Simulation summary

compound, space group, method, result
CrPa4O10, P-1, r2SCAN, "electrons per atom (filled shells, O 2p) 4.6; band centre from the Fermi level (filled shells, O 2p) -5.75 eV"
CaMnBi2, P4/nmm, r2SCAN+rVV10, quadrupole coupling size (Mn) 10.1 MHz; highest NQR line (Mn) 3.03 MHz